Compound & System & Functional & Remark & Result \\
\hline
pristine TiN(100) & reaction [CH3O]* + Ru(PhEt)(Et-chd) → [CH3O]Ru(PhEt)* + Et-chd (Ru(PhEt)(Et-chd) = (1-ethyl-1,4-cyclohexadiene)(ethylbenzene)ruthenium) at a full inhibitor layer of trimethoxy(propyl)silane (bound by Si(nPr)(OMe)3 → SiC5H13O2* + CH3O*; 1.7 per nm²), less one molecule per cell,, 1.78 nm² supercell, gas pressure 10 Pa & transition-state theory on optB88-vdW//r²SCAN+rVV10 & not checked against measurements; a spectator ligand has slipped on or left its metal; from a constrained structure, not a true saddle; with estimated vibrations & lg(k/s⁻¹) for the reaction starting from the adsorbed state, 250 °C -13.2 \\
bare Mo(110) surface & reaction C4H10N* + H2 → BuNH2 + H* at a full inhibitor layer of butylamine (bound by BuNH2 → C4H10N* + ½ H2; 5.9 per nm²), 1.54 nm² supercell, gas pressure 10 Pa & transition-state theory on optB88-vdW//r²SCAN+rVV10 & r2SCAN+rVV10 missed its lab check on layers' densities and losses & −k$_B$ d ln k$_{des}$/d(1/T) of the gaseous product at 250 °C 1.20 eV; log10 k in s⁻¹ for the product desorption step at 250 °C 6.5 \\
fluorine-functionalized amorphous HfO$_2$ at a coverage of 6.7 F/nm² & reaction HfCl4 → HfCl4* (between the inhibitors) at a full inhibitor layer of aniline (bound by aniline → aniline*; 3.3 per nm²), less one molecule per cell,, simulation cell cross-section 1.19 nm² & HSE06-D3(BJ)//r²SCAN+rVV10 & not checked against measurements; a lower path may exist; one patch of a glass that a learned potential made; the slab has a lower form; the top may be a constrained point on the way into the layer & saddle-point energy relative to the isolated reactants -1.06 eV; E$_a$ from the adsorbed state 0.59 eV \\
bare Ru(0001) surface & RuO4 adsorbed on a full inhibitor layer of ethanol (bound by EtOH → C2H5O* + ½ H2; 5.7 per nm²), simulation cell cross-section 1.57 nm² & r²SCAN+rVV10 & not checked against measurements; the adsorbed precursor is ionized, so this holds only at about one per cell & non-dissociative adsorption energy (negative if bound) -1.10 eV \\
4H-SiC(0001), with one H on each top Si atom & reaction Si-H* + Hf(MeCp)2Me(OMe) → Si-OMe* + HfH(MeCp)2Me (Hf(MeCp)2Me(OMe) = methoxo(methyl)bis(methylcyclopentadienyl)hafnium), 0.98 nm² cell, gas at 10 Pa & transition-state theory on rev-vdW-DF2//r²SCAN+rVV10 & this method missed its lab check on sticking probabilities; a lower path may exist; on the hexagonally stacked one of this polytype's two terraces; with estimated vibrations & lg(r$_{net}$ / s⁻¹) per site, competing pathways excluded, T = 150 °C -30.3; lg(r$_{net}$ / s⁻¹) per site, competing pathways excluded, T = 250 °C -25.5; lg(r$_{net}$ / s⁻¹) per site, competing pathways excluded, T = 350 °C -22.3; lg(r$_{net}$ / s⁻¹) per site, competing pathways excluded, T = 450 °C -19.9 \\
bare noncrystalline Al$_2$O$_3$ & reaction HfCl4 → HfCl3* + Cl* at a full inhibitor layer of aniline (bound by aniline → C6H6N* + H*; 2.7 per nm²), 1.11 nm² supercell, gas pressure 10 Pa & transition-state theory on r²SCAN+rVV10 & not checked against measurements; one patch of a glass that a learned potential made; other bonds change too; the product can fall back, so it assumes a further step that takes 1 s; with estimated vibrations & lg(r$_{net}$ / s⁻¹) per site, competing pathways excluded, T = 150 °C -11.2; lg(r$_{net}$ / s⁻¹) per site, competing pathways excluded, T = 250 °C -11.5; lg(r$_{net}$ / s⁻¹) per site, competing pathways excluded, T = 350 °C -11.9 \\
SiOCH model surface of methylated a-SiO$_2$ (2.8 Si-CH$_3$/nm², 1.4 OH/nm²) & reaction O-H* + Ir(MeCp)(chd) → O-Ir(MeCp)(chd·H)* (Ir(MeCp)(chd) = (1,3-cyclohexadiene)(methylcyclopentadienyl)iridium) at a full inhibitor layer of (dimethylamino)trimethylsilane (bound by SiMe3(NMe2) + H* → SiC3H9* + C2H7N; 0.7 per nm²), 1.45 nm² supercell, gas pressure 10 Pa & transition-state theory on optB88-vdW//r²SCAN+rVV10 & not checked against measurements; one patch of a glass that a learned potential made; the slab may have a lower form; with estimated vibrations & lg(k/s⁻¹) for the reaction starting from the adsorbed state, 250 °C -5.4 \\
bare Cu(111) surface & reaction [C4H9S]* + Ru(dmpd)2 → dmpd* + [C4H9S]Ru(dmpd) (Ru(dmpd)2 = bis(2,4-dimethylpentadienyl)ruthenium) at a full inhibitor layer of butanethiol (bound by BuSH → C4H9S* + ½ H2; 6.1 per nm²), simulation cell cross-section 1.48 nm² & r²SCAN+rVV10 & not checked against measurements; a surface atom is drawn up, over an unknown barrier; an inhibitor lifts off the surface, over an unknown barrier; from a constrained structure, not a true saddle; includes a rearrangement of the surface & saddle-point energy relative to the isolated reactants 3.98 eV; E$_a$ from the adsorbed state 4.39 eV \\